Computed values

With r2SCAN+rVV10, we obtain for an As atom occupying a Se lattice site (site 1 of 2) in β-SeO2 (1/8 substitution) a lattice parameter a of 5.095 Å, a lattice parameter b of 4.461 Å, a lattice constant c of 7.356 Å, an average distance from the dopant site to its 3 nearest neighbors of 1.759 Å and a relative change in volume per atom of 0.011 %. With DFT-r2SCAN, we obtain for tetragonal CoPd2Ni9 (P4/mmm) a lattice parameter a of 3.592 Å and a lattice constant c of 10.58 Å. Calculations on In3Se4 (R-3m) with rVV10 yield a compression modulus of 40 GPa. Calculations on the (11-20) facet of α-Zr2N2S (film thickness 3.6 Å) with TPSS yield an electron affinity of 3.69 eV. Calculations on the (110) facet of full-Heusler HfNi2Sn (film thickness 11.0 Å) with optB86b-vdW yield a density of states within about 0.2 eV of the Fermi energy of 0.726 states/eV per atom. With PBEsol+DMFT, we obtain for tetragonal ScMo2Al4 (I4/mmm) a calculated energy gap of 0.00 eV. With DFT-r2SCAN, we obtain for the (100) facet of tetragonal Ba2TbNbO6 (I4/m) (film thickness 5.9 Å) an electron affinity of 1.44 eV. Calculations on the (100) facet of tetragonal CaGa2Al2 (P4/nmm) (film thickness 4.3 Å) with DFT-r2SCAN yield a surface energy γ of 0.87 J/m2. Calculations on the (001) surface of NbWMo2C2 (P21) (18.2 Å film) with r2SCAN+D3(BJ) (remark: doubtful: it includes the strain energy of another functional's geometry) yield a surface energy γ of 3.77 J/m2. With DFT-r2SCAN, we obtain for monoclinic VPt4Pd2 (C2/m) a density of states within about 0.2 eV of the Fermi energy of 0.939 states/eV per atom. Calculations on an ultrathin sheet of trigonal GeBiTe3 (P-31m) (layer count 4) with HSE06+D3(BJ) (remark: doubtful) yield an electron effective mass of 0.10 m₀. Calculations on a Mg atom occupying a Ti lattice site (13-fold site) in tetragonal ZrTi3Ru2 (P4/mmm) (1/12 substitution) with SCAN yield a density of states within about 0.4 eV of the Fermi energy of 0.701 states/eV per atom. With r2SCAN+rVV10, we obtain for a Pb atom occupying a Zr lattice site (14-fold site) in orthorhombic Zr3AlN (Cmcm) (Pb doping level: 16.7%) a density of states within about 0.4 eV of the Fermi energy of 0.547 states/eV per atom. With DFT-HSE06, we obtain for a neutral Pt monovacancy in tetragonal MoRhPt (I4mm) (periodic cell with 27 atoms) a density of states within about 0.4 eV of the Fermi energy of 0.631 states/eV per atom. With r2SCAN+SOC, we obtain for a Li atom occupying a Ga lattice site (site 1 of 3) in orthorhombic Zr3Ga5 (Cmcm) (1/20 substitution) (remark: doubtful: it includes the strain energy of another functional's geometry) a substitution energy of 0.65 eV. Calculations on Cd2SSe (Pmm2) with DFT-r2SCAN yield a lattice parameter a of 4.248 Å, a lattice parameter b of 8.498 Å and a lattice constant c of 11.99 Å. Calculations on the (11-20) facet of trigonal RbPbTlBr6 (P312) (film thickness 7.5 Å) with mBEEF yield an ionization potential of 7.22 eV. With DFT-r2SCAN, we obtain for triclinic In6Te4Se3S (P1) a density of 6.199 g/cm³, an average nearest-neighbor distance ⟨d_NN⟩ of 2.785 Å, a lattice parameter a of 7.054 Å, a lattice parameter b of 8.208 Å, a lattice constant c of 8.252 Å and an average distance from S to its 5 nearest neighbors of 2.813 Å. Calculations on the (100) surface of YRhNiB2C (I-4m2) (7.2 Å film) with TM (remark: doubtful: it includes the strain energy of another functional's geometry) yield a surface energy γ of 2.57 J/m2. With BEEF-vdW, we obtain for the (100) facet of tetragonal Ag2InGaTe4 (I-42m) (film thickness 15.7 Å) (remark: doubtful: it includes the strain energy of another functional's geometry) a surface energy γ of 0.38 J/m2. With AM05, we obtain for a neutral Zn monovacancy in cubic ZrRhZnIn (F-43m) (32-atom supercell, elemental reference states) (remark: doubtful: it includes the strain energy of another functional's geometry) an energy of formation of 0.63 eV. Calculations on a Cd atom occupying a B lattice site in monoclinic CsBC4N4 (C2/c) (1/4 substitution) with DFT (LDA) yield a net μ_spin per cell of 1 Bohr magnetons and a max. atomic spin moment m_s of 0.152 Bohr magnetons. With DFT-r2SCAN, we obtain for the (100) facet of tetragonal MgLaPd2Al (P4/nmm) (film thickness 8.5 Å) an E_vac − E_F of 3.62 eV. Calculations on the (001) facet of monoclinic BaAgI3 (C2/m) (film thickness 10.2 Å) with optB88-vdW yield an electron affinity of 3.07 eV. With DFT-r2SCAN, we obtain for neutral antisite I on the Mo sublattice in rhombohedral Mo3Se3I (R-3) (28-atom supercell, elemental reference states) an energy of formation of 4.63 eV. Calculations on a Sb atom occupying a Bi lattice site in cubic BaInBi4 (F-43m) (Sb doping level: 6.25%) with DFT-PBEsol yield a density of states within about 0.4 eV of the Fermi energy of 0.509 states/eV per atom. Calculations on the (11-20) facet of hexagonal Ta4GaAlC2 (P-6m2) (film thickness 6.2 Å) with DFT-PBEsol yield a density of states within about 0.2 eV of the Fermi energy of 0.613 states/eV per atom. With DFT-r2SCAN, we obtain for Nb substituting for Pt in B20 PtAl (P213) (1 in 16) a substitution energy of 3.16 eV. Calculations on a Ru atom occupying a Co lattice site (site 1 of 2) in G-phase Ti6Co7Al16 (1/7 substitution) with DFT-r2SCAN yield a density of states within about 0.4 eV of the Fermi energy of 0.523 states/eV per atom, a spin polarisation near the Fermi level of -19.19 %, a net μ_spin per cell of 7.996 Bohr magnetons and a max. atomic spin moment m_s of 0.678 Bohr magnetons. With r2SCAN+SOC, we obtain for the (110) facet of tetragonal CdS (P42/mnm) (film thickness 17.5 Å) a calculated energy gap of 0.00 eV. As measured, bulk CdS (phase not stated) has a band gap of 2.4 eV (bulk crystal). Calculations on the (10-10) facet of trigonal Hf3C2N (P-3m1) (film thickness 8.4 Å) with DFT-r2SCAN yield a density of states within about 0.2 eV of the Fermi energy of 0.526 states/eV per atom. With DFT-r2SCAN, we obtain for neutral antisite Sr on the La sublattice in trigonal SrLaPt2P2 (P-3m1) (periodic cell with 24 atoms) a mean outward NN displacement Δr around the defect of 0.016 Å and a maximum change in position of a host atom of 0.024 Å.